Crystal, Symmetry, Case, Theory, Remark, Result
bilayer of GaSe-type GaInS2 (S-Ga-In-S from the bottom) on SnS2 sliding from AbC AccA to AbC BaaB stacking, -, "sites labeled bottom to top, uppercase for anions and lowercase for cations, strained to the same lattice parameter", rev-vdW-DF2, not checked against measurements, in-plane lattice parameter a 3.705 Å; change in the electrostatic potential offset (upper vacuum plateau minus lower) -67.5 mV; 2D ferroelectric polarization (half the magnitude of the out-of-plane dipole change per area on switching) 0.299 pC/m; τ_max out of AbC AccA stacking 329 MPa
"amorphous Si2N2O with 1.7 × 10¹⁴ NH2/cm², 3.4 × 10¹⁴ OH/cm² and 3.4 × 10¹⁴ NH/cm²", -, "etch step (*N)(*O)2Si(OH) + H2O(g) → (*N)(*O)Si(OH)2 + *OH (H2O breaking the Si-O back bond), four-coordinate Si site, Si-O = 1.62/1.63/1.63 Å and Si-N = 1.71 Å in the initial state, 1.63 Å bond dissociates, 1.18 nm² periodic cell", r2SCAN+rVV10, "not checked against measurements; its edge-sharing tetrahedra may be unusually reactive; one patch of a glass that a learned potential made; one site of one small amorphous model; the surface is metastable, as it has a lower form", product energy relative to the separated reactants 0.30 eV
free-standing (101) slab of tetragonal (P42/nmc) ZrO2 with 6 cation layers, -, "indexed on a 3.6 × 3.6 × 5.2 Å cell, with 2 H2O taken up on each face, doped with 1 Al for Zr and 1 interstitial H per 45 Å² cell, dopants in the outermost cation layer", r2SCAN+rVV10, not checked against measurements; sensitive to the arrangement of H; the k-mesh can miss a band edge, dopant-side surface ionization potential 6.94 eV; ionization energy I of the face farther from the dopants 6.65 eV; EEA at the dopant-side face 2.56 eV; electron affinity of the far surface 2.27 eV; computed VBM–CBM gap (counting any surface states) 4.38 eV
MgZn3Se4, #215, "carbon substitutional on selenium (C_Se), chemically ordered alloy", r2SCAN with HSE06 band edges, a further charge may be stable, lowest thermodynamically stable charge state -2 e